DFT results

Task: estimate the ωB97M-V//r²SCAN+rVV10 result for bis(2,4-dimethylpentadienyl)ruthenium adsorbed on a full inhibitor layer of bis(dimethylamino)dimethylsilane (bound by SiMe2(NMe2)2 + H* → SiC4H12N* + C2H7N; 2.1 per nm²), less one molecule per cell, on amorphous SiO2 with 4.1 OH per nm² (1.45 nm² cell) (remark: not checked against measurements; one patch of a glass that a learned potential made; the reference layer relaxed to a lower form; the slab has a lower form).
Answer: molecular adsorption energy (negative if bound) -0.88 eV